DFT results

SiO$_{2}$ (amorphous, dried, strained exposed Si, 1.4 free OH/nm²), reaction PH3 → PH2* + H* (opening one of the surface's Si-O bonds), A = 1.45 nm², P = 10 Pa by transition-state theory on HSE06-D3(BJ)//r2SCAN+rVV10 (remark: r2SCAN+rVV10 missed its lab check on sticking probabilities; one patch of a glass that a learned potential made; the product can fall back, so it assumes a further step that takes 1 s; the slab has a lower form; with estimated vibrations) -> log10 of the net rate per site in s⁻¹, ignoring competing reactions (150 °C) -3.8, log10 of the net rate per site in s⁻¹, ignoring competing reactions (250 °C) -5.2, log10 of the net rate per site in s⁻¹, ignoring competing reactions (350 °C) -6.1, log10 of the net rate per site in s⁻¹, ignoring competing reactions (450 °C) -6.8